DFT results

BaSrInTaO6 (space group I4/mmm); MACE-MPA-0 (machine-learned potential) (remark: doubtful: the cell and its end members may not have kept one structure); enthalpy of mixing ΔH_mix from the P4/mmm end members Ba2InTaO6 and Sr2InTaO6 3.678 meV per atom